DFT results

compound; space group; theory; c13 [GPa]; c33 [GPa]; c44 [GPa]; isotropic Poisson ratio (VRH); longitudinal sound speed in the polycrystalline material [km/s]; vt (polycrystal) [km/s]
ordered CdS0.25Se0.5Te0.25; P-4m2; PBEsol; 45.72; 61.55; 21.83; 0.364; 3.606; 1.669